Simulation summary

1. film of Cr3Si on In2AsP(110): r2SCAN meta-GGA interfacial energy 1.97 J m⁻²
2. film of Hf on Ge(110): r2SCAN meta-GGA interfacial energy -0.95 J m⁻²